Simulation summary

We ran PBEsol on La2BiSbO8 in I-4 (remark: doubtful: the cell and its end members may not have kept one structure) and found that its ΔH_mix relative to LaBiO4 (I41/a) and LaSbO4 (I41/a) is 3.372 meV atom⁻¹.